Within DFT-r2SCAN, CaAgF6 [P-1] is found to have a slope of E_g versus pressure of 8.9 meV/GPa, a calculated volume deformation potential of the band gap a_V of -0.36 eV, a calculated volume deformation potential of the minimum direct band gap of -0.42 eV, a relative change in magnetic moment per unit volumetric strain, (dM/M)/(dV/V) of 0.01 and a bulk modulus under hydrostatic loading of 41.0 GPa.
Within r2SCAN+U, Fe(VO)2(PO4)2 [P21/c] is found to have a slope of E_g versus pressure of -32.0 meV/GPa, a calculated volume deformation potential of the band gap a_V of 2.99 eV, a calculated volume deformation potential of the minimum direct band gap of 2.99 eV, a relative change in magnetic moment per unit volumetric strain, (dM/M)/(dV/V) of 0.07 and a bulk modulus under hydrostatic loading of 93.2 GPa.
Within r2SCAN+rVV10, Ba2Ag2SbAs [P-6m2] is found to have a slope of E_g versus pressure of 64.8 meV/GPa, a calculated volume deformation potential of the band gap a_V of -3.04 eV, a calculated volume deformation potential of the minimum direct band gap of -3.04 eV and a bulk modulus under hydrostatic loading of 46.9 GPa.
Tl3TaSe3S [R3m] was studied in r2SCAN+rVV10, where its slope of E_g versus pressure equals -131 meV/GPa, its calculated volume deformation potential of the band gap a_V equals 3.45 eV, its calculated volume deformation potential of the minimum direct band gap equals 3.45 eV and its bulk modulus under hydrostatic loading equals 26.3 GPa.
C16H20MnN8O6 [P-1] was studied in r2SCAN+rVV10, where its slope of E_g versus pressure equals 59.7 meV/GPa, its calculated volume deformation potential of the band gap a_V equals -0.97 eV, its calculated volume deformation potential of the minimum direct band gap equals -0.84 eV, its relative change in magnetic moment per unit volumetric strain, (dM/M)/(dV/V) equals -0.03 and its bulk modulus under hydrostatic loading equals 16.2 GPa.
Within DFT-r2SCAN, praseodymium orthoaluminate (PrAlO3) [Pm-3m] (remark: 4f levels left out) is found to have a slope of E_g versus pressure of 6.5 meV/GPa, a calculated volume deformation potential of the band gap a_V of -1.41 eV, a calculated volume deformation potential of the minimum direct band gap of -0.90 eV and a bulk modulus under hydrostatic loading of 217 GPa.
Within r2SCAN+rVV10, Pt2SnSe6 [C2/m] is found to have a slope of E_g versus pressure of -207 meV/GPa, a calculated volume deformation potential of the band gap a_V of 6.58 eV, a calculated volume deformation potential of the minimum direct band gap of 3.10 eV and a bulk modulus under hydrostatic loading of 31.8 GPa.
Within r2SCAN+U, Ba2MnTaO6 [Pnma] is found to have a slope of E_g versus pressure of -24.1 meV/GPa, a calculated volume deformation potential of the band gap a_V of 3.38 eV, a relative change in magnetic moment per unit volumetric strain, (dM/M)/(dV/V) of 0.25 and a bulk modulus under hydrostatic loading of 141 GPa.